{"formula": "triclinic Lu2O2F4", "sg": "P-1", "xc": "r²SCAN, of the electrons alone, at long wavelengths", "refractive index n": 1.619, "double refraction": 0.092}
{"formula": "orthorhombic PtNa2S2", "sg": "Cmc2_1", "xc": "r²SCAN, of the electrons alone, at long wavelengths", "refractive index n": 2.387}
{"formula": "hexagonal GaDyO3", "sg": "P6_3cm", "xc": "r²SCAN, of the electrons alone, at long wavelengths", "refractive index n": 1.983, "double refraction": 0.004}
{"formula": "trigonal W2LaCsO8", "sg": "P-3m1", "xc": "r²SCAN, of the electrons alone, at long wavelengths", "refractive index n": 1.634, "double refraction": 0.038}